We ran HSE06 on LaPtSb (space group P6_3/mmc) and found that its calculated fundamental gap including spin–orbit effects is 0.00 eV.
When La3Ir2In3 (space group P-62m) is calculated with r²SCAN (remark: metallic, and in good metals electrons carry most of the heat), the K/μ is 3.21, the vl is 3.40 km s⁻¹, the transverse speed of sound is 1.60 km s⁻¹, the mean acoustic wave velocity is 1.80 km s⁻¹, the Debye temp. is 181 K and the κ_min is 0.42 W/mK.